Formula & Symmetry & System & Method & Remark & Result \\
\hline
copper(II) pyroarsenate & No. 15 & neutral vacancy on the O sublattice (VO) (site 3 of 4), supercell size: 44 atoms & r2SCAN+D3(BJ) & not the ground state & net spin moment of the cell 8 μB; largest spin moment on one atom 0.735 μB \\
HgCu$_2$SiSe$_4$ & No. 31 & Fe-on-Cu substitution (FeCu), 1 out of 8 & r2SCAN+rVV10 & - & net spin moment of the cell 3.074 μB; largest spin moment on one atom 2.887 μB \\
Fe$_2$SrBaO$_6$ & No. 123 & neutral vacancy on the Sr sublattice (VSr), supercell size: 40 atoms & GGA-PBEsol & doubtful: two programs disagree under PBEsol & net spin moment of the cell 27.61 μB \\
calcium tin oxide & No. 62 & Bi-on-Sn substitution (BiSn), 1 out of 8 & r²SCAN & - & net spin moment of the cell 1 μB; largest spin moment on one atom 0.159 μB \\
rutile titania & No. 136 & Co-on-Ti substitution (CoTi), 1 out of 16 & r²SCAN & doubtful & net spin moment of the cell 5 μB; largest spin moment on one atom 3.215 μB \\
YLaNa$_2$Se$_4$ & No. 10 & Br-on-Se substitution (BrSe) (next to 1 La, 3 Na and 2 Y), 1 out of 16 & r2SCAN+D3(BJ) & doubtful & net spin moment of the cell 0.352 μB; largest spin moment on one atom 0.034 μB \\
NiRb$_2$As$_2$ & No. 63 & neutral vacancy on the Rb sublattice (VRb) (16-fold site), supercell size: 30 atoms & GGA-PBEsol & - & net spin moment of the cell 1 μB; largest spin moment on one atom 0.216 μB \\
AuNa$_3$K$_2$O$_4$ & No. 12 & neutral vacancy on the Na sublattice (VNa) (site 1 of 2), supercell size: 30 atoms & GGA-PBEsol & - & net spin moment of the cell 0.999 μB; largest spin moment on one atom 0.126 μB \\
Ga$_2$Ge$_2$O$_7$ & No. 12 & Al-on-Ge substitution (AlGe), 1 out of 6 & r²SCAN & - & net spin moment of the cell 1 μB; largest spin moment on one atom 0.597 μB \\
AgBGeO$_4$ & No. 82 & neutral vacancy on the Ge sublattice (VGe), supercell size: 28 atoms & GGA-PBEsol & doubtful: the moment doesn't fit the electron count, so bands are partly filled on this k-mesh & net spin moment of the cell 1.77 μB; largest spin moment on one atom 0.264 μB \\
copper(I) tetracyanoborate & No. 215 & Re-on-Cu substitution (ReCu), 1 out of 4 & GGA-PBEsol & - & net spin moment of the cell 2 μB; largest spin moment on one atom 0.466 μB \\
TaCoSr$_2$O$_6$ & No. 225 & Mn-on-Co substitution (MnCo), 1 out of 4 & GGA-PBEsol & - & net spin moment of the cell 4 μB; largest spin moment on one atom 2.606 μB \\
CuMg$_2$TeO$_6$ & No. 1 & neutral vacancy on the O sublattice (VO) (site 6 of 6), supercell size: 30 atoms & PBEsol+U & - & net spin moment of the cell 3 μB; largest spin moment on one atom 0.713 μB \\
H$_6$PNO$_4$ & No. 122 & Ge-on-P substitution (GeP), 1 out of 4 & DD-RSH-CAM & - & net spin moment of the cell 1 μB \\
TlGaF6 & R-3 & neutral Tl vacancy, 32-atom cell & LDA & - & net spin moment of the cell 3 μB; largest spin moment on one atom 0.377 μB \\
ZrHfSSe$_3$ & No. 10 & Cl-on-Se substitution (ClSe) (site 2 of 3), 1 out of 12 & rVV10 & doubtful & net spin moment of the cell 0.188 μB; largest spin moment on one atom 0.040 μB \\
MnGa2O4 & I-4 & neutral O vacancy, 35-atom cell & GGA-PBEsol & - & net spin moment of the cell 25 μB; largest spin moment on one atom 4.110 μB \\
post-perovskite magnesium metagermanate & - & P-on-Mg substitution (PMg), 1 out of 6 & GGA-PBEsol & - & net spin moment of the cell 0.958 μB; largest spin moment on one atom 0.307 μB \\
Sn$_3$Ti$_2$S$_6$Se$_4$ & No. 156 & neutral vacancy on the S sublattice (VS) (site 2 of 6), supercell size: 45 atoms & r²SCAN & doubtful & net spin moment of the cell 2 μB \\
MnMg$_3$O$_4$ & No. 47 & F-on-O substitution (FO) (site 1 of 3), 1 out of 16 & PBEsol+SOC & doubtful & net spin moment of the cell 0.045 μB; largest spin moment on one atom 4.255 μB; largest orbital moment on one atom, in size 0.023 μB \\
monoclinic sodium aluminum fluoride & - & Ge-on-Al substitution (GeAl), 1 out of 4 & WC & - & net spin moment of the cell 1 μB; largest spin moment on one atom 0.360 μB \\
YGe$_2$TaO$_8$ & No. 119 & neutral vacancy on the Ge sublattice (VGe) (site 1 of 2), supercell size: 36 atoms & PBEsol+SOC & - & net spin moment of the cell 3.999 μB; largest spin moment on one atom 0.617 μB; largest orbital moment on one atom, in size 0.005 μB \\
LiHAlPO5 & P-1 & neutral Al vacancy (site 2 of 2), 36-atom cell & r²SCAN & - & net spin moment of the cell 3 μB \\
MgBaNa$_2$P$_2$O$_8$ & No. 147 & N-on-O substitution (NO) (5-fold site), 1 out of 24 & r²SCAN & - & net spin moment of the cell 1 μB; largest spin moment on one atom 0.549 μB \\
Mg3BN3 & P63/mmc & Hf substituting for Mg (3-fold site), 1 in 18 & LDA & doubtful & net spin moment of the cell 0.000 μB \\
Mg5Zn3O8 & I4/mmm & Al substituting for Mg (site 2 of 2), 1 in 10 & r²SCAN & doubtful & net spin moment of the cell 0.222 μB; largest spin moment on one atom 0.039 μB \\
Zn$_4$MgS$_4$Se & No. 44 & Ga-on-Mg substitution (GaMg), 1 out of 5 & PBEsol+D3 & - & net spin moment of the cell 0.910 μB; largest spin moment on one atom 0.272 μB \\
Ga$_5$In$_3$P$_2$Sb$_6$ & No. 25 & neutral vacancy on the P sublattice (VP) (next to 4 Ga), supercell size: 32 atoms & r²SCAN & doubtful & net spin moment of the cell 0.499 μB; largest spin moment on one atom 0.046 μB \\
Ir$_7$Fe & No. 139 & Mn-on-Fe substitution (MnFe), 1 out of 4 & GGA-PBEsol & doubtful & net spin moment of the cell 0.308 μB \\
ZrSn4S7Se3 & P3m1 & As substituting for Se (site 1 of 3), 1 in 9 & MS0 & doubtful: the moment doesn't fit the electron count, so bands are partly filled on this k-mesh & net spin moment of the cell 0.756 μB; largest spin moment on one atom 0.151 μB \\
cubic BaZrO3 & Pm-3m & W substituting for Zr, 1 in 8 & r2SCAN+rVV10 & - & net spin moment of the cell 2 μB; largest spin moment on one atom 0.932 μB \\
AlInN$_2$ & No. 6 & Si-on-N substitution (SiN) (site 3 of 8), 1 out of 16 & r²SCAN & - & net spin moment of the cell 0.998 μB; largest spin moment on one atom 0.206 μB \\